Computed values

ωB97M-V//ωB97X-D3(BJ) gives gas-phase negative ion formation via e⁻ + SiF(OSiH₃) → Si(OSiH₃)⁻ + F (remark: not checked against measurements) a 0 K thermochemical threshold energy of 5.96 eV.